First-principles data

According to DFT (PBEsol), the (0 1 0) surface of Co3PdSiGe3 in Cm (3.6 Å thick film) (remark: doubtful: this method may have relaxed the cell to another structure than the given one) has an average DOS within approximately ±0.2 eV of the Fermi level of 1.008 states/eV per atom.

According to DFT (PBEsol), the neutral Au vacancy (V_Au) (site 1 of 2) in Au3Zr in Pmmn (Zr-rich limit, 32-atom supercell) has an E_f of 0.7 eV.